Task: estimate the PBEsol result for CoAu2CdZn4 in R-3m.
Answer: density of states within about 0.2 eV of the Fermi level 0.390 states/eV per atom, spin polarisation near the Fermi level -16.73 % and largest spin moment on one atom 0.835 μB

Q: What does TPSS give for PdSiC in F-43m, no. 216 (in the NiSiC lattice)?
A: The density of states within about 0.2 eV of the Fermi level is 0.335 states/eV per atom and the mean Fermi velocity is 5.528 10⁵ m/s.

Q: What does PBEsol give for PtNi3Si4 in Cmmm, no. 65 (in the PtNi3Al4 lattice)?
A: The density of states within about 0.2 eV of the Fermi level is 0.367 states/eV per atom.

Task: estimate the LDA (VWN) result for AuPdIn in P63/mmc, no. 194 (in the AuCuIn lattice).
Answer: density of states within about 0.2 eV of the Fermi level 0.315 states/eV per atom

Task: estimate the PBEsol result for an atomically thin sheet of TaTeSe.
Answer: density of states within about 0.2 eV of the Fermi level 0.903 states/eV per atom

Q: What does rev-vdW-DF2 give for Pt2SSeTe2 in P3m1, no. 156?
A: The density of states within about 0.2 eV of the Fermi level is 0.304 states/eV per atom.

Task: estimate the PBEsol result for HfZr2N3 in I4/mmm, no. 139 (biaxially strained by -1% in the (100) plane).
Answer: density of states within about 0.2 eV of the Fermi level 0.302 states/eV per atom, energy relative to the unstrained cell 4.064 meV/atom and mean in-plane stress, positive in tension -5.561 GPa

Task: estimate the r²SCAN result for SrNbO3 in P4/mbm, no. 127 (+1.6% [001] uniaxial strain, lateral dimensions fixed).
Answer: density of states within about 0.2 eV of the Fermi level 0.254 states/eV per atom